Calculated properties

ZnBe₄Se₄S (P2₁), (30-4) facet / r²SCAN+rVV10 / surface energy 0.6 J/m2
Ta₃AlSi₅ (C2), (100) facet / PBEsol / surface energy 2.5 J/m2
Lu₇AgGe₄O₂₀ (P1), (110) facet / r2SCAN / surface energy 1.0 J/m2
perovskite InCrO₃, (100) facet / r²SCAN+U / surface energy 1.7 J/m2
1T-VSe₂, (001) facet / r²SCAN+rVV10 / surface energy 0.2 J/m2
CsB2C4N (P3), (0001) surface / r²SCAN+rVV10 / surface energy 0.1 J/m2
ZrNiSb (Pnma), (101) facet, non-spin-polarized / r2SCAN / surface energy 1.2 J/m2
ZrCuSn (P6₃/mmc), (0001) facet / r2SCAN / surface energy 1.5 J/m2
NaIr₄GaAl₂Ge (P4/nmm), (001) facet / r²SCAN+rVV10 / surface energy 0.4 J/m2
phenakite-type BeP₂N₄, (10-11) facet / r²SCAN+rVV10 / surface energy 2.5 J/m2
Ta₃₅MoN₁₈ (Cm), (20-1) facet / r2SCAN / surface energy 2.7 J/m2
Ti₂TaO₂N (P3₁21), (11-20) facet / r2SCAN / surface energy 2.2 J/m2
Mg₃Mn₃V₄O₁₆ (R32), (11-20) facet / r²SCAN+U / surface energy 1.1 J/m2
CeHf₂O₆ (Pbcn), (310) facet / r2SCAN / surface energy 1.3 J/m2
MnCd₅In (P1), (111) facet / r2SCAN / surface energy 0.5 J/m2
NiAs-type NbS, (10-12) facet / r2SCAN / surface energy 0.8 J/m2